Simulation summary

The reaction O-W(NtBu)2(NMe2)* + H2 → O-WH(NtBu)2* + HNMe2 (co-reactant's ligand exchange; following O-H* + W(NtBu)2(NMe2)2 → O-W(NtBu)2(NMe2)* + HNMe2; the grafted W is bonded to one O of the surface) on α-cristobalite SiO2(101) with 4.9 single silanols per nm² (1.63 nm² cell) was studied in HSE06-D3(BJ)//r²SCAN+rVV10, where its energy of the slab's lowest unoccupied state relative to the vacuum level after reaction and removal of any gas-phase product equals -2.15 eV.
A Si dangling bond (backed by three Si, a centre of the Pb family) with added SH near the interface of Si₄O₅N₂ layer on Si(001) (at a depth of 0.9 Å in the Si from interface 1) was studied in HSE (remark: one site in one model; the site was built around H, so may be tight; a lower structure may be missing; not checked against measurements), where its energy released on binding a free SH radical (positive if bound), charge 0 throughout equals 1.20 eV, its binding energy (positive if bound) relative to a free SH radical, Fermi level at the VBM of Si equals 1.20 eV, its binding energy of SH relative to the free radical (positive = bound), Fermi energy at the Si gap centre equals 1.20 eV and its ΔEb (positive if bound) vs. free •SH, EF = Ec of Si equals 1.16 eV.